Computed values

Formula, System, Functional, Specific surface energy [J m-2]
monoclinic Gd2MoO6, (1 1 0) surface plane, DFT-r2SCAN, 0.9